Calculated properties

SnPt2S4Se2 (P3m1), -3% uniaxial strain along [1-100]
functional: rVV10
remark: without LO-TO splitting
highest zone-center phonon: 319 cm-1

rhombohedral Ga₃AlP₃N (#160)
functional: HISS+SOC
volume: 17.5 Å³/atom

Heusler TiCo₂Al (#225)
functional: PBEsol+DMFT
largest lasting moment of a d shell in the paramagnet: 0.340 μB
largest instantaneous moment of a d shell: 1.582 μB
mass enhancement of the quasiparticles: 1.634

orthorhombic RuPt₅ (#65), keeping the RuIr₅ lattice
functional: r2SCAN+rVV10
density of states within about 0.2 eV of the Fermi level: 1.340 states/eV per atom

triclinic In₄AlGaP₂Sb₄ (#1)
functional: r2SCAN0+SOC
volume: 29.1 Å³/atom

orthorhombic CsHO (#36), (001)-plane biaxial strain: +3%
functional: MACE-MPA-0 (machine-learned potential)
energy relative to the unstrained cell: 1.947 meV/atom
mean in-plane stress, positive in tension: 0.520 GPa

TaAlSi (Fdd2)
functional: r2SCAN+SOC
density of states within about 0.2 eV of the Fermi level: 0.278 states/eV per atom

orthorhombic ordered Mo₀.₅W₀.₅ (#38)
functional: DFT (r2SCAN)
resistivity at 300 K: 5.6 μΩ cm

Cu2CdSiS2Te2 (C2)
functional: DD-r2SCANH
calculated band gap: 1.73 eV

orthorhombic Ni₃RhAl₆ (#38)
functional: DFT (r2SCAN)
formation energy: -0.62 eV/atom

tetragonal Cs₃AgBr₂ (#139)
functional: DFT (PBEsol)
elastic constant C13: 2.86 GPa
elastic constant C33: 25.02 GPa
elastic constant C44: 2.53 GPa
Poisson's ratio (Hill average): 0.300
longitudinal speed of sound in a polycrystal: 2.073 km/s
transverse speed of sound in a polycrystal: 1.108 km/s

tetragonal Ba₂SrRuO₆ (#87)
functional: PET-OMat-S (machine-learned potential)
remark: not the ground state
lowest optical phonon at the zone centre (negative if imaginary): 26.57 cm⁻¹

cubic CuBC₄N₄ (copper(I) tetracyanoborate) (#215)
functional: DFT (r2SCAN)
volume: 15.6 Å³/atom

triclinic K₂InBiI₄Br₂ (#1)
functional: DFT (PBEsol)
formation energy: -1.10 eV/atom

rhombohedral La₃Au₃Bi₂SbH₃ (#146)
functional: DFT (PBEsol)
volume: 20.9 Å³/atom

monoclinic zirconium(IV) oxide
functional: HSE06+BSE
refractive index at 589 nm with excitons: 2.298
experiment: refractive index = 2.13 (monoclinic, at 589 nm)